Calculated properties

Crystal  Method  Remark  Result
the reaction CO2* → CO* + O* on Mo/Si-terminated tetragonal MoSi2(110)  r2SCAN+rVV10//rev-vdW-DF2  the same calculation in rev-vdW-DF2 missed its lab check  activation energy from the adsorbed reactant 0.36 eV; transition-state level on the energy profile, with the gas-phase reactant as zero -0.76 eV
the gas-phase oxidative addition WCp2 + H2 → WH2Cp2  ωB97X-D3(BJ)  -  W partial charge in the first reactant (Hirshfeld scheme) 0.20 e; bond length r(H–H) for the reacting bond of reactant 2 0.76 angstrom; H–H Mayer BO (reacting bond of reactant 2) 1.00